Crystal & Symmetry & System & Theory & Remark & Result \\
\hline
SrTl$_2$O$_2$ & R-3m & freestanding sheet, 1 layer & HISS & - & EA 2.64 eV \\
CaPtPdGa$_2$ & P4/nmm & neutral Ga vacancy ($\mathrm{V_{Ga}}$) (5-fold site), 30-atom cell & r2SCAN meta-GGA & - & density of states within about 0.4 eV of the Fermi energy 0.409 states/eV per atom \\
Zr$_6$Ru$_5$Pd & Immm & (001) face, 20.7 Å film & r2SCAN+rVV10 & doubtful: it includes the strain energy of another functional's geometry & surface energy σ 2.35 J m⁻² \\
cubic Laves phase YCo2 & Fd-3m & Sr substituting for Y, 12.5% Sr & DFT (PBEsol) & - & density of states within about 0.4 eV of the Fermi energy 1.203 states/eV per atom; spin polarisation in the vicinity of the Fermi level -56.68 %; net μ$_{spin}$ per cell 15.52 μB; largest on-site spin moment 1.226 μB \\
CaIr2GaSi & - & (100) film, about 8 Å thick (on the ordered crystal's own axes), with Sr for the outermost Ca & DFT (PBEsol) & - & vacuum work function 3.89 eV \\
ZnGa$_3$Al$_{12}$ & P4/mmm & neutral Al vacancy ($\mathrm{V_{Al}}$) (site 2 of 5), 32-atom cell & r2SCAN meta-GGA & - & density of states within about 0.4 eV of the Fermi energy 0.379 states/eV per atom \\
Sr$_3$Mg$_3$Ga$_8$ & C2/m & neutral Mg on the Sr site ($\mathrm{Mg_{Sr}}$) (site 1 of 2), 28-atom cell, from the pure elements & rSCAN & doubtful: it includes the strain energy of another functional's geometry & defect formation enthalpy ΔH$_f$ 2.04 eV \\
Zr$_4$CN$_2$O & Cmmm & - & DFT-LDA & doubtful: it includes the strain energy of another functional's geometry & formation energy referenced to the Cmmm phases of Zr$_4$C$_3$O and Zr$_4$N$_3$O -30.26 meV per atom \\
MgY2GeO6 & R-3 & (11-20) surface, 5.4 Å film & DFT (PBEsol) & - & surface energy σ 1.12 J m⁻² \\
InGaTeS$_5$ & P1 & - & DFT (PBEsol) & doubtful: it relaxed to a cell whose proportions differ from the given one's by over 8% & mean atomic volume 26.2 Å3/atom \\
OsClBr$_3$ & Cc & - & rVV10 & - & largest on-site spin moment 1.161 μB \\
MgScNi & P4/mmm & (101) face, 9.1 Å film & DFT-LDA & - & calculated energy gap 0.00 eV \\
Pt3Ag5 & R-3m & neutral H interstitial, 32-atom cell, Pt-rich & DFT-LDA & doubtful: it includes the strain energy of another functional's geometry & defect formation enthalpy ΔH$_f$ -0.48 eV \\
monoclinic zinc tungstate & - & Sc replacing Zn ($\mathrm{Sc_{Zn}}$), 25% Sc & HSE06 hybrid DFT & - & calculated widest gap in the density of states around E$_F$ 3.870 eV; calculated E$_{gap}$ (HOMO-LUMO) 0.464 eV; net μ$_{spin}$ per cell 1 μB; largest on-site spin moment 0.281 μB \\
YbNiAl & P-62m & - & HSEsol & - & calculated energy gap 0.00 eV \\
Co$_4$InSe$_8$ & F-43m & neutral Se vacancy ($\mathrm{V_{Se}}$) (4-fold site), 26-atom cell & r2SCAN meta-GGA & - & mean outward displacement of first-shell atoms from the defect site -0.164 Å; largest host-atom relaxation distance 0.922 Å \\